Calculated properties

HfO2 on Si(001), Hf atom (bonded to 5 O at 1.99 to 2.29 Å and 1 Si at 3.15 Å; 3.2 Å from the defect's centre; 2.3 Å into the amorphous HfO2 from the interface) at a Si dangling bond (backed by three Si) (charge -1; 0.3 Å into the Si from the interface) in a stack by hybrid DFT (HSE06) (remark: one small model of the interface) => net charge on Hf from ground-state IAO population analysis 1.52 e